Computed values

Task: estimate the HSE06 result for an O vacancy near the interface of orthorhombic HfO2(100) on amorphous SiO2 (3.0 Å into the amorphous SiO2 from interface 1, at a site bonded to 2 Si) (remark: one site in one model; this method missed its lab check).
Answer: isotropic hyperfine coupling constant A_iso of the 29Si nucleus with the most spin density, charge state +1 -1168.0 MHz